BiSn2Y in P4/mmm was studied in r²SCAN+rVV10, where its worst-axis ρ_0λ equals 15.8 ×10⁻¹⁶ Ω m². GaNi14Ti in P4/mmm was studied in r²SCAN, where its plasma frequency ω_p equals 3.36 eV, its rms band velocity at the Fermi level equals 2.11 ×10⁵ m/s, its interconnect figure of merit ρλ equals 12.9 ×10⁻¹⁶ Ω m², its plasma frequency along the direction where it is lowest equals 2.84 eV, its plasma frequency along the direction where it is highest equals 3.59 eV and its ρλ product along the best axis equals 12.0 ×10⁻¹⁶ Ω m². Within r²SCAN+rVV10, C13H17N3OS in P-1 is found to have a volume per atom of 8.9 A^3/atom. Within r²SCAN+U, Cr3Nb6O11 in P-3m1 is found to have a d_NN(Cr–O) of 1.95 Å and a d_NN(Nb–O) of 2.11 Å.